{"compound": "the gas-phase dissociation VOF3⁻ → VOF2⁻ + F", "method": "ωB97M-V//ωB97X-D3(BJ)", "remark": "not checked against measurements; unsure, as CCSD(T) disagrees", "E_diss at 0 K [eV]": 5.43}